Sc2As in P-62m was studied in r2SCAN meta-GGA, where its interband imaginary permittivity ε″ at 3 eV equals 8.8 and its interband imaginary permittivity ε″ at 5 eV equals 11.

La3SbS2 in Immm was studied in r²SCAN+rVV10, where its interband imaginary permittivity ε″ at 3 eV equals 5.9 and its interband imaginary permittivity ε″ at 5 eV equals 5.6.